Computed values

Within MS1, AlAu2Ca [#194] is found to have a density of states within about 0.4 eV of the Fermi energy of 0.364 states/eV per atom.
Within r2SCAN+D3(BJ)-ATM, a neutral C vacancy (VC) in AlC2Ta2Zr [#194] (supercell of 48 atoms) (remark: doubtful: the average over energy may be far from the value at the Fermi level itself, and can even change the other way) is found to have a density of states within about 0.4 eV of the Fermi energy of 0.272 states/eV per atom.
Within r²SCAN, Pd25Si2Ta9 [#5] (widely separated impurity pair) is found to have a density of states within about 0.4 eV of the Fermi energy of 0.488 states/eV per atom and an energy of the pair relative to the two isolated defects of 0.929 eV.
NTi3Zn3 [#227] was studied in vdW-DF-cx, where its density of states within about 0.4 eV of the Fermi energy equals 0.720 states/eV per atom.
A Zr dopant on a Hf site (ZrHf) (next to 3 Se and 3 Te) in Hf2Se4SnTe2 [#156] (site fraction 1/8) was studied in LDA, where its density of states within about 0.4 eV of the Fermi energy equals 0.227 states/eV per atom.
Within SG4, a neutral N interstitial in BaGe3 [I4/mmm] (32-atom cell) (remark: doubtful) is found to have a density of states within about 0.4 eV of the Fermi energy of 0.364 states/eV per atom.
Within PBEsol, an O dopant on a C site (OC) in BCRhY [#129] (site fraction 1/8) is found to have a density of states within about 0.4 eV of the Fermi energy of 0.351 states/eV per atom.
Within r²SCAN, the neutral Pt self-interstitial (Pt_i) in Bi5PtSr8 [#82] (supercell of 28 atoms) is found to have a density of states within about 0.4 eV of the Fermi energy of 0.231 states/eV per atom.